DFT results

When a Hf atom (bonded to 6 O at 2.05 to 2.39 Å; 2.0 Å from the defect's centre; 6.3 Å into the monoclinic HfO2 from the other interface) at an O vacancy (charge 0; 5.9 Å into the monoclinic HfO2 from the interface) in a stack of monoclinic HfO2(001) on amorphous SiO2 is calculated with HSE06 ΔSCF (remark: atoms' shifts narrowly missed their lab check; one small model of the interface; the frozen core made Hf's shifts 21% too large in test molecules), the core-level Hf 4f binding-energy shift (relative to the mean line inside the monoclinic HfO2 without the defect) is -0.51 eV.